DFT results

When the gas-phase reaction Be(OiPr)2 → Be(OH)(OiPr) + propene is calculated with transition-state theory on ωB97M-V//PBE0-D3(BJ) (remark: not checked against measurements), the lg(k∞/s⁻¹) at T = 200 °C is -15.8, the lg(k∞/s⁻¹) at T = 300 °C is -10.6 and the lg(k∞/s⁻¹) at T = 400 °C is -7.0.
When the gas-phase reaction Zr(NHMe)(NMe2)3 → ZrH(NMe2)3 + HN=CH2 is calculated with transition-state theory on r2SCAN-D4//PBE0-D3(BJ) (remark: not checked against measurements; the saddle lies below the separated products), the lg(k∞/s⁻¹) at T = 200 °C is -7.3, the lg(k∞/s⁻¹) at T = 300 °C is -3.8 and the lg(k∞/s⁻¹) at T = 400 °C is -1.3.
We ran transition-state theory on CCSD(T)//PBE0-D3(BJ) on the gas-phase reaction Sn(NMe2)2 → SnH(NMe2) + MeN=CH2 (remark: not checked against measurements) and found that its lg(k∞/s⁻¹) at T = 200 °C is -2.4, its lg(k∞/s⁻¹) at T = 300 °C is 0.4 and its lg(k∞/s⁻¹) at T = 400 °C is 2.4.
When the gas-phase reaction ZnCl(NHiPr) → ZnCl(NH2) + propene is calculated with transition-state theory on PBE0-D3(BJ) (remark: not checked against measurements), the lg(k∞/s⁻¹) at T = 200 °C is -15.8, the lg(k∞/s⁻¹) at T = 300 °C is -10.7 and the lg(k∞/s⁻¹) at T = 400 °C is -7.1.
When the gas-phase reaction SiMe3(NHEt) → SiHMe3 + HN=CHMe is calculated with transition-state theory on r2SCAN-D4//PBE0-D3(BJ) (remark: not checked against measurements), the lg(k∞/s⁻¹) at T = 200 °C is -22.1, the lg(k∞/s⁻¹) at T = 300 °C is -16.0 and the lg(k∞/s⁻¹) at T = 400 °C is -11.8.
When the gas-phase reaction GaCl2(NHiPr) → GaHCl2 + HN=CMe2 is calculated with transition-state theory on PBE0-D3(BJ) (remark: not checked against measurements), the lg(k∞/s⁻¹) at T = 200 °C is -3.0, the lg(k∞/s⁻¹) at T = 300 °C is -0.2 and the lg(k∞/s⁻¹) at T = 400 °C is 1.8.
We ran transition-state theory on r2SCAN-D4//PBE0-D3(BJ) on the gas-phase reaction SiEt4 → SiHEt3 + C2H4 (remark: not checked against measurements) and found that its lg(k∞/s⁻¹) at T = 200 °C is -24.8, its lg(k∞/s⁻¹) at T = 300 °C is -18.1 and its lg(k∞/s⁻¹) at T = 400 °C is -13.3.
We ran transition-state theory on ωB97M-V//PBE0-D3(BJ) on the gas-phase reaction SbH2(NEt2) → SbH3 + EtN=CHMe (remark: not checked against measurements) and found that its lg(k∞/s⁻¹) at T = 200 °C is -15.9, its lg(k∞/s⁻¹) at T = 300 °C is -10.8 and its lg(k∞/s⁻¹) at T = 400 °C is -7.1.
We ran transition-state theory on CCSD(T)//PBE0-D3(BJ) on the gas-phase reaction BiH2(NH2) → BiH + NH3 (remark: not checked against measurements; the products need a change of spin) and found that its lg(k∞/s⁻¹) at T = 200 °C is -3.5, its lg(k∞/s⁻¹) at T = 300 °C is -0.6 and its lg(k∞/s⁻¹) at T = 400 °C is 1.5.
When the gas-phase reaction V(NHtBu)4 → V(NH2)(NHtBu)3 + Me2C=CH2 is calculated with transition-state theory on ωB97M(2)//PBE0-D3(BJ) (remark: not checked against measurements), the lg(k∞/s⁻¹) at T = 200 °C is -19.0, the lg(k∞/s⁻¹) at T = 300 °C is -13.4 and the lg(k∞/s⁻¹) at T = 400 °C is -9.4.
When the gas-phase reaction SiH3(NHEt) → SiH3(NH2) + C2H4 is calculated with transition-state theory on r2SCAN-D4//PBE0-D3(BJ) (remark: not checked against measurements), the lg(k∞/s⁻¹) at T = 200 °C is -18.4, the lg(k∞/s⁻¹) at T = 300 °C is -12.8 and the lg(k∞/s⁻¹) at T = 400 °C is -8.9.
We ran transition-state theory on ωB97M-V on the gas-phase reaction AlH2I → AlH + HI (remark: not checked against measurements) and found that its lg(k∞/s⁻¹) at T = 200 °C is -15.0, its lg(k∞/s⁻¹) at T = 300 °C is -10.0 and its lg(k∞/s⁻¹) at T = 400 °C is -6.4.